First-principles data

With r2SCAN, we obtain for a freestanding 1.08-nm-thick (100)-oriented thin film of cubic PtAl$_2$ (platinum dialuminide) (Fm-3m, cubic) (7 atomic planes, top and bottom surfaces terminated by aluminum) a relaxed d_1,2 (top layer = 1) of 1.294 angstrom, a relaxed d_2,3 (top layer = 1) of 1.577 angstrom and a relaxed d_3,4 (top layer = 1) of 1.477 angstrom.
With r2SCAN, we obtain for a freestanding 4.91-nm-thick (110)-oriented thin film of cubic Mo (molybdenum) (Im-3m, cubic) (22-layer slab) a relaxed d_1,2 (top layer = 1) of 2.123 angstrom, a relaxed d_2,3 (top layer = 1) of 2.242 angstrom and a relaxed d_3,4 (top layer = 1) of 2.230 angstrom.
Calculations on a freestanding 1.16-nm-thick (110)-oriented thin film of tetragonal Ta$_2$Si (ditantalum silicide) (I4/mcm, tetragonal) (11 atomic planes, both surfaces ending in Ta 0.75 Å above the adjacent Si plane as cut) with r2SCAN yield a relaxed d_1,2 (top layer = 1) of 0.205 angstrom, a relaxed d_2,3 (top layer = 1) of 1.015 angstrom and a relaxed d_3,4 (top layer = 1) of 1.306 angstrom.
With r2SCAN, we obtain for a freestanding 0.8-nm-thick (010)-oriented thin film of orthorhombic Ru$_2$Si (Pnma, orthorhombic) (4-layer slab) a relaxed d_1,2 (top layer = 1) of 1.980 angstrom, a relaxed d_2,3 (top layer = 1) of 2.005 angstrom and a relaxed d_3,4 (top layer = 1) of 1.980 angstrom.
With r2SCAN, we obtain for a freestanding 0.64-nm-thick (111)-oriented thin film of cubic Nb$_3$Al (triniobium aluminide) (Pm-3n, cubic) (9 atomic planes, top and bottom surfaces terminated by aluminum) a relaxed d_1,2 (top layer = 1) of 0.603 angstrom, a relaxed d_2,3 (top layer = 1) of 0.798 angstrom and a relaxed d_3,4 (top layer = 1) of 0.564 angstrom.
With r2SCAN, we obtain for a freestanding 1.94-nm-thick (10-10)-oriented thin film of hexagonal Al$_3$Ir (P6$_3$/mmc, hexagonal) (16 atomic planes, top and bottom surfaces terminated by aluminum) (remark: partly reconstructed from the ideal cut) a relaxed d_1,2 (top layer = 1) of 0.873 angstrom, a relaxed d_2,3 (top layer = 1) of 1.440 angstrom and a relaxed d_3,4 (top layer = 1) of 1.371 angstrom.